crystal & space group & theory & remark & result \\
\hline
ZnAlGaSe$_{3}$Te & #1 & r²SCAN+D4 & - & mean clamped-ion dielectric constant 6.641; directionally averaged long-wavelength refractive index 2.577 \\
La2HfZrO7 & Cm & r²SCAN+D3(BJ)-ATM & - & mean clamped-ion dielectric constant 3.547; directionally averaged long-wavelength refractive index 1.883 \\
Na$_{2}$InSbI$_{3}$Br$_{3}$ & #1 & r2SCAN meta-GGA & - & mean clamped-ion dielectric constant 4.946; directionally averaged long-wavelength refractive index 2.224 \\
KO$_{2}$Cl & #63 & AK13 & - & mean clamped-ion dielectric constant 2.236; directionally averaged long-wavelength refractive index 1.495 \\
Cs2KAc3Te6 & C2/m & DFT (PBEsol) & - & mean clamped-ion dielectric constant 5.867; directionally averaged long-wavelength refractive index 2.422 \\
indium aluminum gallium phosphide (In$_{2}$Al$_{3}$GaP$_{6}$) & #1 & r²SCAN+D3(BJ)-ATM & - & mean clamped-ion dielectric constant 8.370; directionally averaged long-wavelength refractive index 2.893 \\
silver gold aluminum sulfide (AgAuAl$_{2}$S$_{4}$) & #82 & DFT (PBEsol) & doubtful & mean clamped-ion dielectric constant 7.029; directionally averaged long-wavelength refractive index 2.651 \\
SiGe$_{3}$O$_{8}$ & #81 & r2SCAN meta-GGA & - & mean clamped-ion dielectric constant 2.500; directionally averaged long-wavelength refractive index 1.581; linear birefringence (e-ray index minus o-ray index) 0.012 \\